When a neutral Sb-on-Te antisite (site 4 of 7) in GeBiSb3Te7 (P3m1) (36-atom cell, from the pure elements) is calculated with PET-OMat-S (machine-learned potential) (remark: doubtful: it includes the strain energy of another functional's geometry), the defect formation energy is 0.70 eV. We ran PW91 on V_O (q = 0) (site 1 of 4) in ordered Zr₀.₂₅Hf₀.₇₅O₂ (Pmmm) (supercell size: 24 atoms, reference: pure elements) (remark: doubtful: it includes the strain energy of another functional's geometry) and found that its defect formation energy is 6.80 eV. When V_Si (q = 0) (site 4 of 5) in Sn₃Ge₄Si₅ (P3m1) (supercell size: 36 atoms, reference: pure elements) is calculated with PET-OMat-S (machine-learned potential), the defect formation energy is 2.92 eV. We ran PBEsol on V_N (q = 0) (site 2 of 2) in Nb₄CN₃ (Fmm2) (supercell size: 24 atoms, reference: pure elements) and found that its defect formation energy is 4.33 eV. We ran r2SCAN on a neutral Mn vacancy in MnSe2 (Pa-3) (24-atom cell, Mn-rich) (remark: doubtful: it includes the strain energy of another functional's geometry) and found that its defect formation energy is 0.72 eV. We ran rSCAN on a neutral Al-on-Ga antisite (site 1 of 6) in Ga6AlAs7 (Cm) (42-atom cell, from the pure elements) (remark: doubtful: it includes the strain energy of another functional's geometry) and found that its defect formation energy is -0.35 eV. When Ru_Ti (q = 0) (site 2 of 2) in Ti₂TaNbRu₄ (P4/mmm) (supercell size: 32 atoms, reference: pure elements) is calculated with SevenNet-0 (machine-learned potential), the defect formation energy is 2.22 eV. When V_N (q = 0) (next to 6 Ti) in ZrTi₂N₃ (P3̄m1) (supercell size: 24 atoms, reference: pure elements) is calculated with PET-OMat-S (machine-learned potential), the defect formation energy is 2.72 eV. We ran r2SCAN on V_Ti (q = 0) (site 2 of 2) in Ba₂SrTi₃O₉ (Pm) (supercell size: 30 atoms, reference: pure elements) and found that its defect formation energy is 15.58 eV. We ran WC on Ta_W (q = 0) in TaWTe₄ (P6̄m2) (supercell size: 24 atoms, reference: pure elements) (remark: doubtful: it includes the strain energy of another functional's geometry) and found that its defect formation energy is -0.80 eV. When Te_Sn (q = 0) in PbSnSTe (R3m) (supercell size: 28 atoms, reference: pure elements) is calculated with PBE, the defect formation energy is 1.62 eV. We ran PBE on V_N (q = 0) (site 1 of 2) in β-trisilicon tetranitride (Si-rich limit, 28-atom supercell) and found that its defect formation energy is 3.65 eV.